{"compound": "gaseous Ni(dmap)2", "system": "dmap: 1-dimethylamino-2-propoxo", "method": "r²SCAN-D4//PBE0-D3(BJ)", "remark": "a ground state's spin is unsure", "ΔEST (ET − ES) [kJ/mol]": 21.9}
{"compound": "gaseous RuO(chd)(CO)2", "system": "chd: 1,3-cyclohexadiene", "method": "r²SCAN-D4//ωB97X-D3(BJ)", "remark": "a species has a lower, rearranged form", "ΔEST (triplet minus singlet) [kJ/mol]": 51.7}